DFT results

crystal & case & method & remark & result \\
\hline
BPSG (Si$_{28}$B$_6$P$_4$O$_{75}$ model, Si:B:P = 14:3:2) & reaction P-O + H2 → P-H + H-O of one molecule with one P-O bond, at a representative 1.56 Å P–O bond, attacked P coordinated by 4 O, leaving O by 1 P and 1 Si, P–O–Si angle 143° & r2SCAN+rVV10 & the glass is a bond-switching model; other bonds change too; the highest of 2 saddles; the H passes by way of another atom; a higher saddle may lie on the way & ZPE correction to the TS energy (relative to the gas-phase molecule and the empty glass) 0.12 eV \\
Si(100)-(2×1), with one Cl on each dimer atom & etch step (*Si)SiCl3 + Cl(g) → *Si• + SiCl4(g) (Cl• breaking the last Si-Si back bond; once the site has reacted with 2 Cl2; Ge in place of one of the site's Si neighbours), 1.18 nm² cell & r2SCAN+rVV10 & includes the strain of a crowded layer; without the halogen atom's spin-orbit coupling & ZPE correction to the transition-state energy (vs. separated reactants) 0.00 eV; ZPVE correction to the adsorption energy before reaction 0.01 eV; ZPE correction to the reaction energy (separated reactants → separated products) 0.02 eV \\
non-crystalline SiO$_2$ & reaction Si-O + HBr → Si-Br + H-O of one molecule with one Si-O bond, a single typical 1.62 Å bond between the attacked Si (bound to 4 O) and the leaving O (bound to 2 Si, bond angle 128°) & r2SCAN+rVV10 & a learned potential made the glass; rough, as the saddle's unstable mode wasn't resolved & ZPE correction to the TS energy (relative to the gas-phase molecule and the empty glass) 0.09 eV \\
Cl-covered Si(001)-2×1 & reaction SiH2(g) + Cl* → SiH2Cl* (insertion in a surface bond) at a surface Ge atom next to Ge, 2.36 nm² cell & r2SCAN+rVV10 & a structure isn't fully relaxed & ZPE correction to the transition state energy, referenced to the separated reactants 0.16 eV; change in zero-point energy on adsorption, before reaction 0.16 eV; change in the product's energy relative to the separated reactants on including ZPE 0.18 eV \\
amorphous SiBCN network in which 8% of the atoms are hydrogen (simulation cell Si$_{28}$B$_{24}$N$_{54}$C$_8$H$_{10}$) & reaction Si-N + H2O → Si-OH + H-N of one molecule with one Si-N bond, for one typical 1.72 Å bond joining the target Si (neighbors: 3 N, 1 C) to the leaving N (neighbors: 1 B, 2 Si, angles to this bond 108° and 117°) & r2SCAN+rVV10 & the glass is a bond-switching model; other bonds change too; this glass's gap and easiest reactions may be those of defects; the attacked bond doesn't fully break & ZPE correction to the TS energy (relative to the gas-phase molecule and the empty glass) 0.02 eV; ZPE-corrected minus uncorrected reaction energy (both measured from the free gas and the empty glass) 0.16 eV \\
Si$_{44}$N$_{62}$H$_{26}$ supercell representing amorphous SiN:H with 20 at% H & reaction Si-H + H2 → Si-H + H2 of one molecule with one Si-H bond, attack at Si bearing 1 H and 3 N, leaving H attached to 1 Si, one 1.48 Å bond chosen as representative & r2SCAN+rVV10 & the glass is a bond-switching model; other bonds change too & ZPE correction to the TS energy (relative to the gas-phase molecule and the empty glass) 0.11 eV \\
hydrogenated amorphous silicon (a-Si:H) containing 10% hydrogen (H$_{12}$Si$_{108}$ supercell) & reaction Si-Si + H2 → Si-H + H-Si of one molecule with one Si-Si bond, at one 2.43 Å bond picked for a low product, with the attacked Si bonded to 4 Si, and the leaving Si to 4 Si at angles of 62°, 91° and 119° to the bond & r2SCAN+rVV10 & a learned potential made the glass; some cells of the glass have a lower form; the highest of 2 saddles; a higher saddle may lie on the way & ZPE correction to the TS energy (relative to the gas-phase molecule and the empty glass) 0.06 eV \\
non-crystalline InGaZnO$_4$ & reaction In-O + H2O → In-OH + H-O of one molecule with one In-O bond, at one 2.27 Å bond picked as typical, with the attacked In bonded to 6 O, and the leaving O to 2 Ga, 1 Zn and 1 In at angles of 95°, 96° and 96° to the bond & r2SCAN+rVV10 & a learned potential made the glass; other bonds change too; the attacked bond doesn't fully break; a higher saddle may lie on the way & ZPE correction to the TS energy (relative to the gas-phase molecule and the empty glass) 0.00 eV \\